Formula; Case; Functional; Remark; Adsorption energy (negative if bound) [eV]; Adsorption energy (against half a free Br2 molecule) [eV]
atomic Br adsorbed on hydroxylated monoclinic HfO2(-111), with 2.3 terminal OH and 2.3 bridging OH per nm²; coverage 0.76 per nm²; HSE06-D3//r2SCAN+rVV10; not checked against measurements; -0.98; 0.17